DFT results

tetragonal Ga2Cd2Sm (I4/mmm, #139) by DFT (PBEsol) => f-electron excitation energy to the unoccupied bands in the Hubbard-I approximation 6.0 eV
tetragonal Yb2Ba3O5Te (P4/mmm, #123) by DFT (PBEsol) => f-electron excitation energy to the unoccupied bands in the Hubbard-I approximation 7.0 eV
monoclinic EuO2H2Br (P21/m, #11) by DFT (PBEsol) => f-electron excitation energy to the unoccupied bands in the Hubbard-I approximation 8.7 eV
rhombohedral Er2Ba3O6 (R-3c, #167) by DFT (PBEsol) => f-electron excitation energy to the unoccupied bands in the Hubbard-I approximation 5.3 eV